First-principles data

compound, space group, functional, average nearest-neighbor distance around W (CN = 8) [Å]
W2S3, P2_1/m, DFT (r2SCAN), 2.560
ordered V6Mo0.5W0.5, P-1, DFT (r2SCAN), 2.607
ordered NbMo0.5W2.5, Immm, DFT (r2SCAN), 2.764